{"formula": "Mn8FeGe7N16", "sg": "#3", "xc": "r2SCAN+DMFT at 600 K with a fixed double counting", "resistivity's change with a tenth of the assumed scattering rate [%]": 2, "paramagnet's power factor at 600 K by DMFT [μW/(cm K²)]": 0.2, "paramagnet's electronic thermal conductivity at 600 K by DMFT [W/(m K)]": 0.6}
{"formula": "FeNi8", "sg": "#139", "case": "double counting: fixed, bands: r2scan, kelvin: 600", "xc": "r2SCAN+DMFT at 600 K with a fixed double counting", "resistivity's change with a tenth of the assumed scattering rate [%]": 35, "paramagnet's power factor at 600 K by DMFT [μW/(cm K²)]": 10.6, "paramagnet's electronic thermal conductivity at 600 K by DMFT [W/(m K)]": 31.7}
{"formula": "TiMnCo4Zn2", "sg": "#123", "case": "double counting: fixed, bands: r2scan, kelvin: 600", "xc": "r2SCAN+DMFT at 600 K with a fixed double counting", "resistivity's change with a tenth of the assumed scattering rate [%]": 24, "paramagnet's electronic thermal conductivity at 600 K by DMFT [W/(m K)]": 7.5}
{"formula": "Li3Mn3Sn2", "sg": "#224", "case": "double counting: fixed, bands: r2scan, kelvin: 600", "xc": "r2SCAN+DMFT at 600 K with a fixed double counting", "resistivity's change with a tenth of the assumed scattering rate [%]": 3, "paramagnet's power factor at 600 K by DMFT [μW/(cm K²)]": 1.6, "paramagnet's electronic thermal conductivity at 600 K by DMFT [W/(m K)]": 3.3}
{"formula": "FeZn3", "sg": "#194", "case": "j: 0.95, double counting: fixed, bands: r2scan, kelvin: 600", "xc": "r2SCAN+DMFT at 600 K with J = 0.95 eV and a fixed double counting", "resistivity's change with a tenth of the assumed scattering rate [%]": 12, "paramagnet's electronic thermal conductivity at 600 K by DMFT [W/(m K)]": 10.2}